Simulation summary

1. 2H-ScCuO2, -1% uniaxial strain along [0001]: r²SCAN energy relative to the unstrained cell 1.273 meV/atom, uniaxial stress, positive in tension -3.189 GPa
2. orthorhombic NbNi2 (Cmcm), +0.8% biaxial strain in the (001) plane: HSE06 (remark: without LO-TO splitting) top optical phonon 248 cm-1
3. tetragonal CsK3H4 (I4/mmm), +2.4% biaxial strain in the (001) plane, other dimensions held: r²SCAN energy relative to the unstrained cell 2.800 meV/atom, mean in-plane stress, positive in tension 0.685 GPa
4. trigonal AgInS2 (P3m1), on the lattice of AgInSe2: OFR2 mean Fermi velocity 2.581 10⁵ m/s
5. tetragonal Zr4InGa (I422): LDA density of states within about 0.2 eV of the Fermi level 1.039 states/eV per atom
6. monoclinic Au2Al2S3Se (C2): MACE-MPA-0+D3(BJ) (machine-learned potential) energy of formation -0.61 eV/atom
7. tetragonal LiAgGa2Te4 (I-42m): r²SCAN lowest optical phonon at the zone centre (negative if imaginary) 43.22 cm⁻¹
8. tetragonal Cs2WO4 (I-42m): MACE-MPA-0 (machine-learned potential) lowest optical phonon at the zone centre (negative if imaginary) 30.35 cm⁻¹